| formula | symmetry | case | theory | remark | result |
|---|---|---|---|---|---|
| near-interface H interstitial in HfSiO₄/Si(001) | - | 0.2 Å into the amorphous HfSiO4 from interface 1, the upper (001) face of Si against HfSiO4, bonded to 1 Hf + 1 Si at charge +1, bonded to 1 Si at charge -1 | r²SCAN | one site in one model; includes a wider rearrangement of the stack; its rebonding leaves an atom further out short of a bond; not converged with the cell's size; the same calculation in HSE06 missed its lab check | effective electron correlation energy, U_eff, of the defect in charge state 0 -1.45 eV |
| TS of the protolysis Si(CH₃)₄(g) + CH₃CH₂OH(g) → Si(CH₃)₃(OCH₂CH₃)(g) + CH₄(g) | - | on the singlet potential energy surface | ωB97X-D3(BJ) | - | H-C distance (forming bond) 1.54 angstrom; H–C Mayer bond order (forming bond) 0.32 |
| S diffusion along the (11-22)[1-100] symmetric tilt grain boundary in hcp Ru | - | - | r²SCAN | this method missed its lab check | ΔE_seg (reference: most stable solute site in bulk Ru, negative = segregation favored) -0.88 eV |
| polar Pca2_1 HfO₂(001) slab between the (110) faces of two molybdenum electrodes shorted together | - | 8 cation planes thick, bcc Mo strained to fit the film, abrupt single-domain model, polarization counted from cubic fluorite, with 1/2 N added for each outermost cation at its top interface, polarized toward the top interface | PBEsol with a finer k-mesh on r2SCAN+rVV10 geometries | the same calculation in HSE06 missed its lab check | EC − EF at the interface that the polarisation points away from 1.63 eV; φBn at the interface where P points from the film into the electrode 1.60 eV; Φp (P pointing away from the interface) 2.74 eV; Φp (P pointing toward the interface) 2.77 eV |
| β-Si₃N₄ | - | Si_N-Mg_Si complex, charge 0, spin 1/2, on the N site with 3 Si at a mean 1.73 Å, about Cs symmetry, nucleus: N with 3 Si at 1.72 to 1.76 Å, 1.76 Å from the atom with the most spin, mean of 2 alike | HSE06 | - | isotropic part of the nitrogen-14 hyperfine tensor 17.6 MHz; nitrogen-14 anisotropic hyperfine parameter (A∥ − a)/2 2.35 MHz; ¹⁴N nuclear quadrupole coupling constant -2.15 MHz; quadrupole asymmetry parameter 0.06; Voronoi spin population of the atom 0.048 electrons; local s-channel spin population (PAW-sphere projection) 0.006 electrons |
| reaction Cu(acac)2(g) + 3/2 [AlI3]2(g) + 5/2 H2(g) → CuAl(s) + 2 Al(acac)I2(g) + 5 HI(g) | - | acac: acetylacetonate | rev-vdW-DF2 | this method missed its lab check, putting depositions too far uphill | ZPE-uncorrected reaction energy (electronic energies only) 0.18 eV; reaction free energy at 200 °C with each gas at 1 bar -1.36 eV; reaction free energy at 300 °C with each gas at 1 bar -1.64 eV; reaction free energy at 400 °C with each gas at 1 bar -1.92 eV |
| Al₂O₃/GaN(0001) with N_O near the interface | - | 1.1 Å deep in a-Al₂O₃ on N-face GaN (000-1), interface 2, 3 Al neighbours | HSE06 | one site in one model; shallow levels aren't counted | stable charge state q at EF = EV (GaN) 1 e; stable charge state at the CBM of GaN -1 e |
| zinc-blende GaAs | F-43m | O_As-Ga_As complex, charge 0, spin 1/2, about C1 symmetry, nucleus: As with 4 Ga at 2.46 to 2.52 Å, 3.77 Å from the atom with the most spin | PBEsol on HSE06 geometries | - | quadrupole coupling constant e²qQ/h of ⁷⁵As 31.4 MHz; Voronoi spin population of the atom 0.072 electrons |
| m-ZrO₂ | - | La_Zr, overall spin moment 2 μB when the defect charge is +1, 1 μB when it is 0 | DD-r2SCAN | the same atoms are lower as another defect; from an extrapolated curve; such barriers missed their lab check, and real ones can be far lower | classical electron capture barrier at charge +1 from the configuration coordinate diagram 2.30 eV |
| the gas-phase dissociative electron attachment e⁻ + Co(CO)(NO)(NMe3) → Co(CO)(NMe3) + NO⁻ | - | - | B2GP-PLYP-D3(BJ)//ωB97X-D3(BJ) | not checked against measurements; spin-contaminated; an electronic state is unsure | thermochemical reaction threshold ΔE(0 K) 1.46 eV |
| regular Ga–O bond near the a-SiO₂/β-Ga₂O₃(-201) interface | - | 0.0 Å into the β-Ga2O3 from interface 1, total charge 0, reaction: Ga-O + NH3 → Ga-NH2 + H-O | r²SCAN | one path at one site in one model; only H's modes are counted, with one too many at the saddle; not checked against measurements | zero-point energy correction to the forward activation energy, with hydrogen -0.033 eV; zero-point correction to the forward migration or reaction barrier for ²H -0.024 eV; zero-point energy correction to the reverse barrier for hydrogen -0.011 eV; zero-point vibrational energy correction to the reverse activation barrier, deuterium isotope -0.008 eV; zero-point energy correction to the reaction energy, with hydrogen -0.023 eV; reaction-energy shift from zero-point motion for ²H -0.016 eV |
| gas-phase abstraction Mo((CH3)3CN)2Cl2 + H → Mo(CH3C(CH2)(CH3)N)((CH3)3CN)Cl2 + H2 | - | - | ωB97M-V//ωB97X-D3(BJ) | this method missed its lab check on activation energies | ΔH‡(298 K) relative to separated reactants on the doublet surface 42.0 kJ/mol |
| aqueous cleavage of the Si-O bond of Si(CH3)2-O in the ring Si(CH3)2O(SiH2O) (a cluster model of a low-k organosilicate) by F⁻ | - | 3 additional explicit water molecules, 1 M etchant, associative mechanism | ωB97M-V/SMD//B3LYP-D4 | this method missed its lab check | in vacuo electronic energy contribution to the free energy of activation at 25 °C -56.7 kJ/mol; continuum solvation correction ΔΔG_solv to the free-energy barrier at 25 °C 31.8 kJ/mol; zero-point vibrational energy (ZPVE) contribution to the Gibbs energy of activation at 25 °C 6.3 kJ/mol; ΔH_therm contribution to ΔG‡(25 °C) 0.8 kJ/mol; entropic contribution (−TΔS‡) to the Gibbs free energy of activation at 25 °C 52.4 kJ/mol |
| step CH₃CH₂OH* + Br* → CH₃CH₂O* + HBr* on Mo(110) with a preadsorbed Br coverage of 5.3 nm⁻² | - | periodic surface cell of 1.12 square nanometres | optB88-vdW//rev-vdW-DF2 | the same calculation in rev-vdW-DF2 missed its lab check on clean surfaces' barriers; the layer rearranges into a higher form than its reference, and a lower one may exist | energy barrier measured from the isolated adsorbed reactants 1.08 eV; reverse Ea relative to isolated adsorbed products 0.27 eV; difference in gas-referenced transition-state energy between the covered and clean surfaces (covered − clean) 0.54 eV |
| bare (0001)-oriented cobalt surface | - | Ru atom (bonded to 7 C, and to Co of the surface) of intact adsorbed tricarbonyl(1,3-cyclohexadiene)ruthenium, coverage = 1.19/nm2 | PBEsol ΔSCF on r2SCAN+rVV10 geometries | not checked against measurements; less sure for a transition metal in a compound | core-level Ru 3d5/2 binding-energy shift (relative to Ru bonded to 7 C in gaseous Ru(chd)(CO)3, after adding the adsorbate-free surface's work function) -1.75 eV |
| the reaction CHCHCHCHCH* + O* → CHCHCHCHC* + OH* on Pt(111) | - | - | r2SCAN+rVV10//rev-vdW-DF2 | not checked against measurements | energy of reaction with all species adsorbed separately -0.11 eV |